DFT results

compound & symmetry & method & remark & conduction-band effective mass [m₀] \\
\hline
Mn2VO4 & C2/m & r2SCAN & not the ground state; doubtful & 2.15 \\
ordered WSe1.25Te0.75 & P3m1, #156 & BEEF-vdW & - & 0.48 \\
Ag2Pb2SeTeF2 & P4mm, #99 & PBEsol & doubtful & 0.28 \\
Tl2HSI & P4mm, #99 & r²SCAN+SOC & - & 0.35 \\
ordered Rb2S0.5Se0.5 & P4/mmm, #123 & r2SCAN & - & 0.34 \\
Zn2SiO4 & I-42m, #121 & PBEsol & - & 0.35 \\
Hg3GeSe4 & C2, #5 & LDA & - & 0.38 \\
SrCd5O6 & C2/m & EV93 & - & 0.21 \\
BeLiAs & P6_3/mmc, #194 & TASK & - & 0.31 \\
BiCaO2Cl & Cmcm, #63 & r2SCAN & - & 0.72 \\
ordered GeS1.5Se0.5 & Pm, #6 & r2SCAN & doubtful & 0.44 \\
SrBaTeBr2 & P2/m, #10 & rVV10 & doubtful & 0.55 \\
Y2Se3 & C2/c, #15 & AM05 & - & 0.38 \\
Cd2HgZnTe4 & Amm2 & LDA & - & 0.03 \\
ordered Na0.4K0.6Br & C2/m, #12 & rev-vdW-DF2 & - & 0.35 \\
BiAg5Ba2Se2S4 & C2/m, #12 & PBEsol & - & 0.53 \\
Al2Cu2S3O & Pm, #6 & LDA+U & - & 0.30 \\
In2Se5 & I4/m, #87 & PBEsol & - & 0.18 \\
Bi3AgO6 & P2/m, #10 & r2SCAN & - & 2.10 \\
LiNaSe & P4/nmm, #129 & PBEsol+SOC & - & 0.23 \\
HfSn2GeO8 & Cmm2 & r2SCAN & - & 0.30 \\
cubic perovskite HgCsF3 & - & LDA (VWN) & - & 0.31 \\
In5P2As3 & R3m & r²SCAN+rVV10 & - & 0.03 \\
Na2CoSnI6 & R3 & r2SCAN & doubtful & 4.51 \\